* zinc-blende GaAs (F-43m), (110) surface, 16.3 Å film: DFT (LDA) theoretical band gap 0.75 eV [expt.: bulk GaAs (ZnS type, F-43m): band gap = 1.35 eV (298 K)]
* Lu2CdS4 thiospinel, neutral Cd_S center, vs. pure elements, 28 atoms/cell: DFT (LDA) formation energy 4.54 eV
* rhombohedral InAlS3 (R3c, #161), neutral V_Al center, calculated in a cell of 30 atoms: DFT-r2SCAN mean outward shift of the defect site's first shell of neighbours 0.090 Å, largest shift of a host atom 0.238 Å
* rhombohedral ordered Hf0.8Zr0.2N (R-3m, #166), neutral V_N center (site 1 of 3), calculated in a cell of 30 atoms: DFT-PBEsol density of states within about 0.4 eV of the Fermi level 0.309 states/eV per atom
* tetragonal LiNiO2 (I4_1/amd, #141), Mg_Li center, site fraction 1/8: DFT-r2SCAN density of states within about 0.4 eV of the Fermi level 0.292 states/eV per atom
* ZrRu2 (P63/mmc), (10-10) surface, 13.3 Å film: DFT-r2SCAN work function 3.84 eV
* monoclinic ordered In0.4Al0.6As (Cm, #8), neutral V_As center (site 1 of 5), calculated in a cell of 30 atoms: DFT-PBEsol (remark: doubtful) net spin moment of the cell 0.334 μB, largest spin moment on one atom 0.023 μB
* hexagonal close-packed Al(10-10) surface, 7.4 Å thin film: DFT-PBEsol (remark: doubtful) density of states within about 0.2 eV of the Fermi level 0.479 states/eV per atom
* tetragonal CaCu2O2 (I4_1/amd, #141): DFT-PBE formation energy -1.40 eV/atom
* trigonal TiSnS3Se (P3m1, #156), neutral S_Se center, calculated in a cell of 24 atoms: PBE+D3(BJ) mean outward shift of the defect site's first shell of neighbours -0.037 Å, largest shift of a host atom 0.037 Å
* cubic MoTi (Pm-3m, #221), neutral Ti_Mo center, supercell of 32 atoms, under molybdenum-rich conditions: DFT-PBE (remark: doubtful: it includes the strain energy of another functional's geometry) formation energy 0.14 eV
* hexagonal Li6CuAl (P-6m2, #187), Ag_Li center (site 1 of 2), 16.7% Ag substitution: DFT-r2SCAN (remark: doubtful) change in volume per atom -5.311 %
* FeB-type LaSi(010) surface (Pnma, #62), 7.9 Å thin film: DFT-r2SCAN surface energy 0.87 J/m2
* rhombohedral ZrSiC2 (R3m, #160), neutral V_Si center, vs. pure elements, 28 atoms/cell: SevenNet-l3i5 (machine-learned potential) formation energy 5.10 eV
* cubic Li6VBr2Cl6 (Fm-3m, #225): DFT-r2SCAN largest spin moment on one atom 2.648 μB, energy of mixing from Li6VCl8 and Li6VBr8 in the Fm-3m structure 12.00 meV/atom
* hexagonal AlBNP (P-6m2, #187), C_N center, site fraction 1/12: MACE-MPA-0 (machine-learned potential) (remark: doubtful: it includes the strain energy of another functional's geometry) substitution energy 2.80 eV
* TiMo2 (Fmmm), (010) surface, 11.4 Å film: r2SCAN+rVV10 work function 4.65 eV
* bct Sn (I4/mmm): DFT (LDA) density of states within about 0.2 eV of the Fermi level 0.495 states/eV per atom, mean Fermi velocity 16.23 10⁵ m/s
* monoclinic TaMoAs2I2 (Cm, #8): rev-vdW-DF2 (remark: doubtful) density of states within about 0.2 eV of the Fermi level 0.387 states/eV per atom
* tetragonal NaFeAs(100) surface (P4/nmm, #129), 9.7 Å thin film: DFT-PBE (remark: doubtful) density of states within about 0.2 eV of the Fermi level 0.881 states/eV per atom
* monoclinic In6Se5S (Cm, #8): HSE06@PBE theoretical band gap 0.97 eV
* TiRu2Al (P4/mmm), (110) surface, 10.7 Å film: DFT-PBEsol work function 4.71 eV
* In2SbCl (P-6m2), sheet, 2 layers: DFT (LDA) work function 4.49 eV
* BaSr2Ti3O9 (P4/mmm), neutral O interstitial, 30-atom cell: DFT-r2SCAN (remark: doubtful: the cell's symmetry or starting geometry may have kept it from a lower structure) largest shift of a host atom 0.470 Å
* ScBiSb2Se2Te4, two-dimensional structure: DFT-HSE06 (remark: doubtful) ionization potential 5.73 eV
* corundum-type In2O3(0001) surface, 12.3 Å thin film: DFT-PBE ionization potential 6.24 eV [expt.: In2O3 (Ia-3): ionisation energy = 8.15 eV]
* rhombohedral NaSc3HgSb3As (R3m, #160): PET-OMat-S (machine-learned potential) formation energy -0.35 eV/atom
* SnSi3 (P2/m): DFT-PBEsol formation energy 0.11 eV/atom
* monoclinic ordered Al0.875In0.125P0.75As0.25 (C2, #5): DFT-PBE mean electronic relative permittivity 8.798
* orthorhombic ordered Ga0.75Al0.25As (Pmm2, #25), Ge_Ga center (site 2 of 2), site fraction 1/12: DFT-PBEsol substitution energy 1.37 eV
* orthorhombic MoCr2Si6 (C222, #21), neutral V_Cr center, vs. pure elements, 36 atoms/cell: PET-OMat-S (machine-learned potential) formation energy 2.57 eV
* cubic LaIn3 (Pm-3m, #221): DFT-PBE density of states within about 0.4 eV of the Fermi level 0.494 states/eV per atom